## interstitial O in a-InGaZnO4 at a reduced density of 5.53 g/cm³
HISS results
remark: a learned potential made the glass; not checked against measurements; it may sooner change its charge at some sites; a lower hop is often missed
standard deviation over sites of the lowest single-hop barrier (charge -2, the spare oxide ion moves on): 0.39 eV

## CH3C(C)(CH3)NH2* on W(110)
rev-vdW-DF2 results
remark: this method missed its lab check
formation energy (against CH4(g), NH3(g) and H2(g)): 1.26 eV

## clean Si(001)-2×1, band of the Ge-H stretch of GeH2 bonded to Ge (mixed with the antisymmetric Ge-H stretch of GeH2 bonded to two Ge; the higher in wavenumber of 2 such; one mode per cell) at the reacting site after the step Ge2H6(g) → Ge2H5* + H* (at the two atoms of one dimer (bare Si and bare Ge)), 2.4 nm² cell
r2SCAN+rVV10 results
remark: the product may have lower forms
mean length of the stretching bonds: 1.530 Å
Cartesian force constant between the bond's two atoms (along the bond): 16.0 eV/Å²
share of the named motion in the band: 58 %

## bare monoclinic-phase HfO2 (-111) substrate, surface O atom (bonded to H and 2 Hf; 0.1 Å above the adsorbate-free surface's top heavy atom) beside reacted CF3COOH (split into C2F3O2 (on Hf) and H (on O)), coverage 0.76 per nm²
PBEsol ΔSCF on r2SCAN+rVV10 geometries results
remark: its lab check passed, but had no case like this; other products may be lower
core-level O 1s binding energy (from the vacuum level of the adsorbate-free surface, calibrated to one measured line): 537.17 eV
core-level O 1s binding-energy shift (relative to the substrate's own line): 1.52 eV